Simulation summary

Formula; Space group; Case; Functional; Surface energy [J/m²]
Pd2Sn (10-10) surface; P-62m; 12.8 Å film; MACE-MPA-0 (machine-learned potential); 1.15
GaSn2Bi (110) surface; I-42d; 6.8 Å film; MACE-MPA-0 (machine-learned potential); 0.37
CoCu3Al4 (110) surface; P4/mmm; 10.3 Å film; PBEsol; 1.42
Ni2Au3CuSn6 (11-20) surface; P-31m; 3.6 Å film; SevenNet-0 (machine-learned potential); 0.54